Task: estimate the r2SCAN on r2SCAN+rVV10 geometries result for the reaction Ca-O + HF → Ca-F + H-O of one molecule with one Ca-O bond in amorphous CaMgSi₂O₆ network (at one 2.29 Å bond picked for a low transition state, with the attacked Ca bonded to 7 O, and the leaving O to 1 Si, 1 Mg and 1 Ca at angles of 93° and 143° to the bond) (remark: the same calculation in r2SCAN+rVV10 missed its lab check on reaction energies; a learned potential made the glass; other bonds change too; the search is unsure in glasses with a metal; the molecule falls apart with no barrier; includes a lasting rearrangement of the glass).
Answer: energy of reaction from the separated gas molecule and glass, negative when energetically favored -1.53 eV

Task: estimate the HSE result for iridium on the germanium site in rutile GeO₂ (#136) (N↑ − N↓ equivalent to 2 μB at q = +1 and 1 μB at q = 0).
Answer: configuration coordinate displacement ΔQ for the +1/0 transition 0.85 amu^½ Å and largest atomic displacement between the +1 and 0 charge states 0.04 Å

Q: What does rev-vdW-DF2//r2SCAN+rVV10 give for SiHMe3 adsorbed on bare monoclinic HfO2(001) (coverage 0.95 per nm², intact) (remark: not checked against measurements; the surface is metastable, as it has a lower form; at best metastable, as a reacted form is lower in r2SCAN+rVV10)?
A: The electronic adsorption energy ΔE_ads, exothermic negative is -0.84 eV.

Task: estimate the r²SCAN result for an In atom (bonded to 6 O; 3.60 Å from the defect) at an O vacancy (charge 0; the missing O was bonded to 2 In and 1 Zn; nearest metals In at 1.5 Å, In at 1.9 Å, Zn at 2.1 Å, Zn at 3.6 Å and In at 3.6 Å) in amorphous indium zinc oxide with an atomic In:Zn ratio of 2:1 (remark: not checked against measurements; a learned potential made the glass; includes a lasting rearrangement of the glass; with the core hole its sign may differ).
Answer: initial-state In 1s core-level shift (CLS) from the mean In binding energy in the defect-free film 0.19 eV and change in the atom's initial-state In 1s binding energy on introducing the defect -0.10 eV

Task: estimate the HSE result for potassium on the magnesium site in cubic Zn₇MgSe₈ (#216) (ordered alloy) (remark: not checked against measurements).
Answer: upper limit of the stable charge-state range 1 e and q_min (lowest stable charge state) -1 e

Q: What does r²SCAN give for Mg/W co-doped rocksalt GaN with 37.5% Mg and 12.5% W on the cation sites (cell and ions relaxed to zero stress, single Ga₂₄Mg₁₈W₆N₄₈ SQS cell) (remark: the same calculation in r2SCAN+rVV10 missed its lab check)?
A: The total energy difference with respect to the wurtzite phase is 221.3 meV per formula unit.

Task: estimate the GGA-PBEsol result for the band of the bend of CH bonded to two C and Ru (mixed with the C-C stretch of CH bonded to two C and Ru; the 2nd highest in wavenumber of 7 such; 2 modes per cell) at the reacting site after the step C5H5* → C5H4* + H* (earlier: Cp is adsorbed alone) on pristine Ru(0001) slab (A_cell = 1.0 nm²) (remark: not checked against measurements; the product may have lower forms).
Answer: infrared band strength per cell for out-of-plane polarisation 0.2 km/mol

Q: What does RPBE//rev-vdW-DF2 give for TaBr5 adsorbed on Si-terminated TaSi2(10-12) precovered with 6.5 I per nm² (1.53 nm² cell) (remark: the same calculation in rev-vdW-DF2 missed its lab check on clean surfaces; the surface itself rearranges; an adsorbed state may be short-lived; the search may have missed a lower arrangement of the layer; the clean surface was searched harder than the layer; it binds differently on the clean surface)?
A: The shift in adsorption energy vs. the clean surface (positive if weaker) is 0.67 eV.

Task: estimate the HSE06 ΔSCF on r2SCAN+rVV10 geometries result for a C atom (bonded to 3 H and C; C-C 1.57 Å) of intact adsorbed ZnEt2 on AlN(0001) slab with three F adatoms per four first-layer Al atoms (adsorbed at a surface density of 1.00 × 10¹⁴ per cm²) (remark: not checked against measurements; the slab has an unscreened polarization field; at best metastable, as a reacted form is lower; a bond of the surface opens).
Answer: C 1s XPS binding-energy shift relative to C bonded to 3 H and C in gaseous diethylzinc (DEZ) 0.78 eV

Task: estimate the HISS result for tungsten substituting for gallium together with added hydrogen near the amorphous Al₂O₃/amorphous InGa₃Zn₂O₈ interface (within non-crystalline InGa₃Zn₂O₈, 0.6 Å from interface no. 1) (remark: one site in one model; includes a wider rearrangement of the stack; an unsure charge correction; the passivant doesn't stay bonded at the defect; its depth differs with its charge; not checked against measurements).
Answer: energy required to remove the H atom to a free neutral atom at fixed defect charge +3 0.17 eV, H binding energy with EF at the valence band edge of a-InGa₃Zn₂O₈ (free-atom reference, positive = bound) 6.18 eV, energy required to remove the H atom to a free atom, with the Fermi level at midgap of amorphous InGa₃Zn₂O₈ 4.27 eV and Eb(H) at EF = EC of a-InGa₃Zn₂O₈ (vs. free H atom, Eb > 0 means bound) 2.36 eV

Task: estimate the ωB97M-V//r2SCAN+rVV10 result for the etch reaction 1/2 Fe2O3(s) + 3 CH3OH(g) → Fe(OCH3)3(g) + 1.5 H2O(g) of bulk Fe2O3 (R-3c) (remark: only r2SCAN+rVV10 has a lab check's verdict).
Answer: net reaction energy per atom removed 2.25 eV

Q: What does harmonic transition-state theory on r2SCAN+rVV10//rev-vdW-DF2 give for the reaction MoH2Cp2* + O* → MoH2(cyclo[CCHCHCHCH])(Cp)* + OH* on Mo(110) precovered with 11.4 O per nm² (lateral cell area: 1.75 nm²) (remark: the same calculation in rev-vdW-DF2 missed its lab check on clean surfaces' barriers; an adsorbate's ring lies on the surface, and has nearly left its metal; the layer rearranges into a lower form than its reference; the layer has a lower arrangement that the search missed; the barrier may be far too high, as the path may not begin at the reactant's lowest pose; the layer rearranges into a higher form than its reference, and a lower one may exist; may be too fast, as any rise to the separated fragments isn't counted)?
A: The log10 of the forward reaction rate per site in s⁻¹ at unit coverages and 200 °C is -4.2, the log10 of the forward reaction rate per site in s⁻¹ at unit coverages and 300 °C is -1.1 and the log10 of the forward reaction rate per site in s⁻¹ at unit coverages and 400 °C is 1.2.

Task: estimate the optB88-vdW//rev-vdW-DF2 result for Mo(PF₃)₂* → Mo(PF₃)* + PF₃* on Si-terminated Mo₅Si₃(110) (remark: this method puts whole depositions too far uphill; a ligand is bound by another atom than usual).
Answer: surface reaction energy ΔE, each adsorbate in its own cell 0.39 eV

Q: What does r²SCAN give for an O atom (bonded to 2 Ga and 1 Zn; to 3 Ga and 1 Zn without the defect; 3.01 Å from the defect) at interstitial H (charge +1; as a hydroxyl; nearest metals Zn at 2.4 Å, Zn at 2.5 Å, Ga at 2.6 Å, Zn at 2.7 Å and Ga at 3.0 Å) in amorphous gallium zinc oxide with an atomic Ga:Zn ratio of 2:1 (remark: such values missed their lab check; a learned potential made the glass; includes a lasting rearrangement of the glass)?
A: The ¹⁷O NMR quadrupolar coupling parameter C_Q is -4.03 MHz and the quadrupole asymmetry parameter η is 0.72.

Q: What does LAK on r2SCAN geometries give for an O atom (bonded to 1 In and 2 Ga; 2.88 Å from the defect) at an O vacancy holding one H (charge -1; as H on metal; the missing O was bonded to 1 In and 3 Ga; nearest metals Ga at 1.8 Å, Ga at 2.0 Å, In at 2.5 Å, Ga at 2.5 Å and Ga at 3.1 Å) in a-In–Ga–Zn–O with cation ratio In:Ga:Zn = 1:4:1 (remark: such values missed their lab check; a learned potential made the glass; metals trap two of the electrons, and in HSE06 such forms are almost never as stable as charge +1)?
A: The ¹⁷O NMR quadrupolar coupling parameter C_Q is 5.80 MHz.

Q: What does rev-vdW-DF2 with HSE06 band edges give for Ga on Si's site in ZrSiO4 (I41/amd) (with the pure elements as reservoirs) (remark: not checked against measurements)?
A: The defect formation energy at mid-gap is 3.87 eV and the thermodynamically stable charge state at EF = E_VBM + Eg/2 is -1 e.

Q: What does RPBE ΔSCF on r2SCAN+rVV10 geometries give for an O atom (in C5O5W; bonded to C) of the adsorbed product of the step W(CO)6 → W(CO)5* + CO* on bare (100) face of TiN (adsorbed at a surface density of 0.86 × 10¹⁴ per cm²) (remark: its lab check passed, but had no case like this; the program warned about the relaxation's electronic state; the product may have lower forms; a charge-transfer final state, so the main line may lie higher)?
A: The BE(O 1s) relative to the Fermi edge with single-line experimental calibration is 532.56 eV.

Q: What does r2SCAN on HSE06 geometries give for a pair made of tantalum on the hafnium site and the oxygen self-interstitial in ZrHfO₄ (#7) (polar orthorhombic phase, Hf and Zr in alternate (001) planes, charge -2, spin 1/2, about C1 symmetry, nucleus: Hf with 8 O at 2.10 to 2.59 Å, 3.32 Å from the atom with the most spin) (remark: hardly checked against measurements for such a metal; the isotropic part lacks core polarization)?
A: The ¹⁷⁷Hf isotropic hyperfine parameter a_iso is -9.69 MHz and the dipolar ¹⁷⁷Hf hyperfine coupling constant T (A∥ = a_iso + 2T) is 1.03 MHz.

Q: What does HSE06-D3(BJ)//r2SCAN+rVV10 give for the etch step *AlF + *O + HF(g) + H2O(g) → *AlF-F + *O-H + H2O(g) (HF splitting its H-F bond over AlF and O, with H2O as the proton's relay) on Al₂O₃ (amorphous, F coverage 7.2 nm⁻²) (one Al at the site, coordinated before reaction to one F (1.78 Å) and four O (1.80, 1.88, 1.88, 1.88 Å), cell area 1.11 nm²) (remark: a surface atom is also pulled from its site; one patch of a glass that a learned potential made; one site of one small amorphous model; the surface is metastable, as it has a lower form)?
A: The theoretical E_LUMO − E_HOMO of the reacted thin slab (surface states counted, any gas product removed) is 5.67 eV, the top of the slab's occupied states relative to vacuum at the end of the step, with any evolved gas removed is -9.67 eV and the slab LUMO energy vs. vacuum after reaction, with any gas-phase product removed is -3.99 eV.

Q: What does binary-encounter-Bethe (BEB) theory on G0W0 levels//ωB97X-D3(BJ) give for gaseous Ta(NtBu)(NH2)2 (name: diamido(tert-butylimido)tantalum) (remark: not checked against measurements)?
A: The total cross section for ionization by electron impact at 8 eV is 0.218 Å², the total cross section for ionization by electron impact at 10 eV is 1.02 Å², the total cross section for ionization by electron impact at 12 eV is 2.44 Å², the total cross section for ionization by electron impact at 15 eV is 5.57 Å², the total cross section for ionization by electron impact at 20 eV is 11.4 Å² and the total cross section for ionization by electron impact at 30 eV is 19.3 Å².

Q: What does r2SCAN+rVV10 on rev-vdW-DF2 geometries give for an ordered monolayer of the thiol C12H26S (R-SH → RS* + ½ H2, R = dodecyl) on pristine (0001) facet of Co (coverage 5.44 molecules nm⁻², 2 per surface cell) (remark: not checked against measurements; uncertain by about 0.2 μB)?
A: The spin moment change Δms of the FM slab on coating is 0.1 μB per molecule.

Q: What does r2SCAN+rVV10//rev-vdW-DF2 give for the reaction Ti(N(CH3)2)2Cl2* → Ti(CH3NCH2)(N(CH3)2)Cl2* + H* on Al-terminated γ-TiAl(110) precovered with 3.7 CH3CH(CH2)CH3 per nm² (1.37 nm² cell) (remark: the same calculation in rev-vdW-DF2 missed its lab check on clean surfaces' barriers; the surface itself rearranges; the barrier may be too high, as the path starts above the reactants' lowest state; the energy of spin polarization is rev-vdW-DF2's; the layer rearranges into a higher form than its reference, and a lower one may exist; may include a further rebuilding of the surface; the slab's lower magnetic state isn't used)?
A: The activation energy from the adsorbed reactant is 2.14 eV.

Q: What does transition-state theory on r2SCAN+rVV10 give for the reaction SiH2Cl2 → SiH2Cl* + Cl* (dissociative adsorption) on bare Ge(100), with buckled dimers (p(2×2)) (lateral cell area of 1.28 nm²) (remark: this method missed its lab check on barriers; a barrierless path may exist)?
A: The log10 of the surface reaction rate constant in s⁻¹, starting from the adsorbed state, at 300 °C is 9.4 and the log10 of the surface reaction rate constant in s⁻¹, starting from the adsorbed state, at 400 °C is 9.7.

Q: What does r²SCAN give for a Zn atom (bonded to 5 O at 1.97 to 2.14 Å) in a-In–Ga–Zn–O with cation ratio In:Ga:Zn = 1:3:6 (defect-free quenched configuration #5) (remark: such values missed their lab check; a learned potential made the glass)?
A: The ⁶⁷Zn NQCC (C_Q) is 6.0 MHz and the quadrupole asymmetry parameter η is 0.78.

Task: estimate the ωB97X-D3(BJ) result for gaseous SbH(NEtMe)2 (name: bis(ethylmethylamido)hydridoantimony).
Answer: distance between the central Sb atom and a coordinating H atom 1.708 Å, distance between the central Sb atom and a coordinating N atom 2.017 Å, narrowest H–Sb–N angle 91 °, largest H–Sb–N bond angle 92 ° and angle between two Sb–N bonds 106 °

Q: What does RPBE give for F diffusion along the coincidence interface of Rh(111) with bcc Ta(110) (6:5 lattice match, 19.5° rotation, strains of -0.4% and -2.4% in Ta) (remark: the same calculation in r2SCAN missed its lab check; an idealized interface)?
A: The relative energy of substitutional F, referenced to the most stable F state there is 0.00 eV.

Task: estimate the r²SCAN result for hafnium diffusion via vacancies in trigonal Ta₂N (#162) (substitutional on the Ta site, paired with a Ta vacancy, chemical potentials limited by the elemental phases or spontaneous vacancy formation, competing compounds neglected) (remark: this method missed its lab check; diffusion in real samples may be far faster).
Answer: Q with thermal equilibrium vacancies (Ta-rich limit) 6.24 eV and Q with thermal equilibrium vacancies (N-rich limit) 4.69 eV

Task: estimate the DD-PBE0 on HSE06 geometries result for indium on the tin site in rutile SnO₂ (charge +1, spin 1, about C2v symmetry, nucleus: In with 6 O at 2.06 to 2.31 Å, part of the defect, 2.3 Å from the atom with the most spin).
Answer: CQ(¹¹⁵In) 228 MHz and ∫(ρ↑ − ρ↓) dV over the atom's Voronoi cell -0.009 electrons

Task: estimate the rev-vdW-DF2 result for the band of the umbrella of CH3 bonded to Si (3 modes per cell) at the reacting site after the step N-H* + SiMe3(NMe2) → N-SiMe3* + HNMe2 on NH₂/NH-terminated amorphous Si₃N₄ (4.3 NH₂/nm², 4.3 NH/nm²) (A_cell = 1.2 nm²) (remark: not checked against measurements; one small patch, and a learned potential made the glass; the product may have lower forms).
Answer: infrared band strength per cell for out-of-plane polarisation 14 km/mol

Q: What does r²SCAN give for an O atom (bonded to 4 Zn; 3.59 Å from the defect) (the higher in shift of 2 such) at interstitial H (charge -1; as a hydroxyl; nearest metals Zn at 2.3 Å, Zn at 2.5 Å, Zn at 2.8 Å, Zn at 3.0 Å and Zn at 3.4 Å) in amorphous gallium zinc oxide with an atomic Ga:Zn ratio of 1:5 (remark: not checked against measurements; a learned potential made the glass; metals trap two of the electrons, and in HSE06 such forms are almost never as stable as charge +1; includes a lasting rearrangement of the glass; without the cell's charged background, about 0.2 eV higher per unit of positive charge; with the core hole its sign may differ)?
A: The initial-state O 1s core-level shift (CLS) from the mean O binding energy in the defect-free film is -0.14 eV and the change in the atom's initial-state O 1s binding energy on introducing the defect is 0.11 eV.

Q: What does PBEsol on HSE06 geometries give for a pair made of indium on the gallium site and a gallium-site vacancy in α-GaN (charge -2, spin 1/2, about Cs symmetry, nucleus: N with 2 Ga at 1.90 Å and 1 In at 2.07 Å, with the most spin)?
A: The isotropic hyperfine parameter A_iso of ¹⁴N is 24.6 MHz, the ¹⁴N dipolar HFCC A_dip (A∥ = A_iso + 2A_dip) is 25.9 MHz, the ¹⁴N nuclear quadrupole coupling constant is 1.89 MHz and the ∫(ρ↑ − ρ↓) dV over the atom's Voronoi cell is 0.570 electrons.

Q: What does rev-vdW-DF2 give for the reaction Ir(CH2CHCHCH2)(Cp)* → Ir(Cp)* + CH2CHCHCH2* on Ir(111) precovered with 1.9 (Cp) per nm² (lateral cell area: 1.61 nm²) (remark: this method missed its lab check on clean surfaces' barriers; the layer has a lower arrangement that the search missed; DFT didn't follow the whole path)?
A: The activation energy from the adsorbed reactant is 1.35 eV and the Ea,app (from the gas-phase reactant) is 0.45 eV.